Computed values

We ran RPBE//rev-vdW-DF2 on the loss of one O atom from adsorbed HCHO to the Mo(110) surface, leaving CH2* and O*, at an iodine precoverage of 6.2 atoms per nm² (A = 1.12 nm²) (remark: any barrier to entering the layer is left out) and found that its saddle-point energy with respect to the gaseous reactant is 0.11 eV.

We ran RPBE//rev-vdW-DF2 on the Ru(dmbd)(CO)3* → Ru(CH3C(CH)C(CH2)CH3)(CO)3* + H* step on a ruthenium(10-15) surface precovered with 5.9 CO per nm² (1.69 nm² cell, dmbd: 2,3-dimethylbutadiene) (remark: any barrier to entering the layer is left out) and found that its saddle-point energy with respect to the gaseous reactant is 0.41 eV.